Simulation summary

Compound, Case, Theory, Remark, Result
θ-TaN(0001) terminated by a full layer of NH at the sites of the next N layer, "reaction N-Ta(NtBu)(NEt2)2* + H → N-Ta(NtBu)(NEt2)(NEtCHMe)* + H2 (hydrogen abstraction by a radical; following N-H* + Ta(NtBu)(NEt2)3 → N-Ta(NtBu)(NEt2)2* + HNEt2; the grafted Ta is bonded to one N of the surface), 0.89 nm² cell", r2SCAN+rVV10, not checked against measurements; a structure isn't fully relaxed; its electronic state is in doubt, "E(separated products) − E(separated reactants) -0.85 eV; reaction energy from separated reactants to separated products, best site found -2.11 eV; reaction energy from separated reactants to adsorbed products, before desorption -0.90 eV"
reaction TiCpCl3* → TiCpCl2* + Cl* on Al-terminated Al3Ti(110) precovered with 2.9 CH3CH(CH2)CH3 per nm², 1.4 nm² cell, RPBE//rev-vdW-DF2, "the layer rearranges into a higher form than its reference, and a lower one may exist; the search may have missed a lower arrangement of the layer; it binds differently on the clean surface", "TS energy shift, covered minus clean surface, gas-referenced 1.51 eV"
amorphous In-Zn mixed oxide with a molar In-to-Zn ratio of 1:5, "Zn atom (bonded to 4 O at 1.95 to 2.05 Å), defect-free, quenched sample 6", r2SCAN with semicore states, such values missed their lab check; a learned potential made the glass, QCC C_Q for Zn-67 15.9 MHz
"near-interface trivalent germanium (two Ge back bonds, one O back bond), Al₂O₃ on Ge(001)", "0.3 Å into the Ge from interface 2, the lower (001) face of Ge against Al2O3, total charge 0, reaction: Ge• + H2 → Ge-H + H", DFT-r2SCAN, one path at one site in one model; an end point may not be fully relaxed; not checked against measurements, reaction energy ΔE_r with non-interacting reactants and non-interacting products 1.76 eV